substitutional N at the O site in a-InGaZnO with In:Ga:Zn = 2:3:1, O site originally coordinated by Ga (1.83 Å) and two In (2.01, 2.33 Å), E<sub>F</sub> at the CBM, referenced to ½N<sub>2</sub> and ½O<sub>2</sub> | DD-PBE0 (remark: a learned potential made the glass; not checked against measurements, and a related check on crystals missed; one site in one model) | E<sub>f</sub> (q = +1): 6.26 eV | E<sub>f</sub> (q = -1): 3.10 eV
interstitial H near the interface of HfO2/SiO2 on Si0.75Ge0.25(001) strained to Si, 0.4 Å into the Si0.75Ge0.25 from interface 4, the lower (001) face of Si0.75Ge0.25 against SiO2, bonded to 2 Si at charge +1, bonded to 1 Si at charge -1, Fermi level at the VBM of Si0.75Ge0.25, against H2 molecules | DFT (r2SCAN) (remark: one site in one model; its depth differs with its charge; not checked against measurements) | E<sub>f</sub> (q = -1): 0.25 eV
interstitial H near the interface of monoclinic HfO2(001) on amorphous SiO2, 3.4 Å into the amorphous SiO2 from interface 2, bonded to 1 O at charge +1, bonded to 1 Si at charge -1, Fermi level at the VBM of monoclinic HfO2, against H2 molecules | DFT (r2SCAN) (remark: one site in one model; its depth differs with its charge; not checked against measurements) | E<sub>f</sub> (q = +1): -2.29 eV
CH3CH2C(O)CHCCHC adsorbed on Ru(0001) | RPBE//rev-vdW-DF2 (remark: the same calculation in rev-vdW-DF2 missed its lab check) | formation energy relative to CH<sub>4</sub>(g), H<sub>2</sub>O(g) and H<sub>2</sub>(g): 8.35 eV